{"compound": "Mg2TaPt3", "space_group": "P4/mmm", "method": "PET-MAD-S 1.6 (machine-learned potential)", "c44 [GPa]": 86.46, "isotropic Poisson ratio (VRH)": 0.275, "longitudinal sound velocity vl (polycrystalline) [km s⁻¹]": 3.957, "shear sound speed (polycrystalline) [km s⁻¹]": 2.204, "Debye characteristic temperature from elastic data [K]": 291.4}
{"compound": "orthorhombic Ca2PN3", "space_group": "No. 36", "method": "r2SCAN+rVV10", "remark": "doubtful", "average electron effective mass [m_e]": 0.88}
{"compound": "tetragonal ZrSnSi2O8", "space_group": "No. 82", "system": "1/1 SL", "method": "AM05", "atomic volume [A^3/atom]": 9.9}
{"compound": "cubic NiGe2", "space_group": "No. 225", "method": "r2SCAN", "enthalpy of formation [eV/atom]": -0.11}
{"compound": "tetragonal Ta2Ti2WRu3", "space_group": "No. 123", "system": "4/4 SL", "method": "PBEsol", "atomic volume [A^3/atom]": 15.2}
{"compound": "cubic PtAg3", "space_group": "No. 221", "method": "PBEsol", "remark": "doubtful", "DOS within ~0.4 eV of EF [states/eV per atom]": 0.305}
{"compound": "trigonal HfZrCu2Ga2", "space_group": "No. 164", "system": "1/1 SL", "method": "r2SCAN+SOC", "atomic volume [A^3/atom]": 16.2}
{"compound": "zinc blende Si0.5Ge0.5", "method": "LC-ωPBE", "theoretical bandgap energy [eV]": 5.30, "expt.": "Si0.5Ge0.5 (alloy, amorphous): optical gap = 1.45 eV (film, hydrogenated a-Si,Ge:H, about 50 at.% Ge, glow discharge, Tauc plot)"}
{"compound": "hexagonal AgCu6In", "space_group": "No. 187", "method": "PBEsol", "remark": "doubtful: the k-mesh, or the interpolation on it, may be too coarse", "DOS within ~0.4 eV of EF [states/eV per atom]": 0.258}
{"compound": "CoRuCuAl2", "space_group": "Pmn21", "system": "2 + 2 superlattice", "method": "r2SCAN", "atomic volume [A^3/atom]": 12.4}
{"compound": "LaNi", "space_group": "P63/mmc", "method": "AM05", "DOS within ~0.4 eV of EF [states/eV per atom]": 0.945}
{"compound": "BaSrS6", "space_group": "Pc", "system": "2 + 2 superlattice", "method": "r2SCAN", "orientationally averaged effective hole mass (harmonic average) [m_e]": 1.042}
{"compound": "tetragonal La2Au8InAg", "space_group": "No. 115", "system": "1/1 SL", "method": "WC", "remark": "doubtful: it includes the strain energy of another functional's geometry", "enthalpy of formation [eV/atom]": -0.47}
{"compound": "tetragonal AuAlZn", "space_group": "No. 129", "system": "3/3 SL", "method": "PBEsol", "enthalpy of formation [eV/atom]": -0.28}
{"compound": "rhombohedral RbCsKCu3P2", "space_group": "No. 160", "system": "1/1 SL", "method": "LDA", "remark": "doubtful: it includes the strain energy of another functional's geometry", "enthalpy of formation [eV/atom]": -0.26}
{"compound": "Ti3Ag3Pt2", "space_group": "R-3m", "system": "1 + 1 superlattice", "method": "r2SCAN", "DOS within ~0.4 eV of EF [states/eV per atom]": 1.015}
{"compound": "trigonal Hf3Zr3FeSe2", "space_group": "No. 157", "system": "2/2 SL", "method": "MACE-MPA-0 (machine-learned potential)", "B0 [GPa]": 147}
{"compound": "cubic HfPdNiZn", "space_group": "No. 216", "method": "OFR2", "enthalpy of formation [eV/atom]": -0.52}
{"compound": "monoclinic SnBiSe3", "space_group": "No. 11", "method": "r2SCAN+rVV10", "DOS within ~0.4 eV of EF [states/eV per atom]": 0.386}
{"compound": "SrIrO3", "space_group": "Cmcm", "method": "LDA", "remark": "doubtful: it includes the strain energy of another functional's geometry", "enthalpy of formation [eV/atom]": -2.04}
{"compound": "Mg2Ga2S5", "system": "two-dimensional (2D) nanosheet", "method": "LDA", "theoretical bandgap energy [eV]": 1.29}
{"compound": "hexagonal ordered Hf0.5Zr0.5B2", "space_group": "No. 191", "system": "1/1 SL", "method": "r2SCAN", "theoretical bandgap energy [eV]": 0.00}
{"compound": "HfRh2P2", "space_group": "P-3m1", "method": "TPSS", "DOS within ~0.4 eV of EF [states/eV per atom]": 0.511}
{"compound": "cubic FeCoRuGe", "space_group": "No. 216", "system": "1/1 SL", "method": "PBEsol", "B0 [GPa]": 228}